Calculated properties

With r²SCAN+rVV10, we obtain for Ge<sub>2</sub>SiAs in No. 166 a compression modulus of 46 GPa.
With r²SCAN+rVV10, we obtain for AgMg<sub>2</sub>GaSe<sub>4</sub> in No. 121 a compression modulus of 55 GPa.
Calculations on TaW<sub>2</sub>B in No. 63 with DFT (PBEsol) yield a compression modulus of 314 GPa.
Calculations on K<sub>2</sub>TlP<sub>7</sub> in No. 9 with r²SCAN+rVV10 yield a compression modulus of 15 GPa.
With r2SCAN meta-GGA, we obtain for Pd<sub>7</sub>Zn<sub>8</sub> in No. 71 a compression modulus of 156 GPa.
Calculations on YInO3 in P63cm with r2SCAN meta-GGA yield a compression modulus of 158 GPa.
With r²SCAN+U, we obtain for TiVO3 in C2/m a compression modulus of 151 GPa.
Calculations on TaMo<sub>2</sub>Si<sub>6</sub> in No. 139 with r2SCAN meta-GGA yield a compression modulus of 209 GPa.
With r2SCAN meta-GGA, we obtain for Mg6WO8 in Cmmm a compression modulus of 165 GPa.
Calculations on NiPt6I14 in Cmce with r2SCAN meta-GGA yield a compression modulus of 8 GPa.
With DFT (PBEsol), we obtain for HfNb<sub>6</sub>Mo<sub>5</sub> in No. 123 a compression modulus of 206 GPa.
With r2SCAN meta-GGA, we obtain for Na3BaCa3 in P-6m2 a compression modulus of 12 GPa.
With r²SCAN+rVV10, we obtain for GaAlSb<sub>2</sub> in No. 122 a compression modulus of 57 GPa.
With r2SCAN meta-GGA, we obtain for CuSi<sub>2</sub>P<sub>3</sub> in No. 9 a compression modulus of 105 GPa.
Calculations on Mn<sub>3</sub>Ni<sub>5</sub> in No. 65 with r2SCAN meta-GGA yield a compression modulus of 168 GPa.
With r2SCAN meta-GGA, we obtain for monoclinic CoGe in C2/m a compression modulus of 169 GPa.
Calculations on Mg<sub>10</sub>Ni<sub>9</sub>O<sub>21</sub> in No. 165 with r²SCAN+U yield a compression modulus of 170 GPa.
With r2SCAN meta-GGA, we obtain for Rh<sub>2</sub>Te in No. 139 a compression modulus of 170 GPa.
Calculations on PbTh<sub>2</sub>O<sub>2</sub> in No. 164 with r2SCAN meta-GGA yield a compression modulus of 105 GPa.
Calculations on CaGa<sub>2</sub>N<sub>2</sub> in No. 187 with r2SCAN meta-GGA yield a compression modulus of 133 GPa.
With r2SCAN meta-GGA, we obtain for Ba<sub>4</sub>SrO<sub>4</sub> in No. 107 a compression modulus of 40 GPa.
Calculations on Y<sub>4</sub>ZrRh<sub>2</sub>N in No. 15 with DFT (PBEsol) yield a compression modulus of 98 GPa.
With r²SCAN+rVV10, we obtain for CsRbSn<sub>2</sub>O<sub>3</sub> in No. 166 a compression modulus of 29 GPa.
With r2SCAN meta-GGA, we obtain for BeZn<sub>8</sub>As<sub>6</sub> in No. 4 a compression modulus of 72 GPa.
With r²SCAN+rVV10, we obtain for KCdAs in No. 194 a compression modulus of 31 GPa.
With r²SCAN+D4, we obtain for 2H-VTe2 in P63/mmc a compression modulus of 32 GPa.
Calculations on Al<sub>5</sub>CN<sub>4</sub> in No. 160 with r2SCAN meta-GGA yield a compression modulus of 196 GPa.
With r²SCAN+U, we obtain for AlVWO6 in Cmmm a compression modulus of 231 GPa.
With r2SCAN meta-GGA, we obtain for Sc<sub>4</sub>AlO<sub>3</sub> in No. 194 a compression modulus of 140 GPa.
With DFT (PBEsol), we obtain for LuMgHf<sub>2</sub>N<sub>4</sub> in No. 74 a compression modulus of 217 GPa.
With r²SCAN+rVV10, we obtain for Tl2Hg2ZnS4 in C2/c a compression modulus of 30 GPa.
Calculations on Ba<sub>12</sub>Hf<sub>6</sub>Zr<sub>5</sub>TiO<sub>36</sub> in No. 123 with r2SCAN meta-GGA yield a compression modulus of 168 GPa.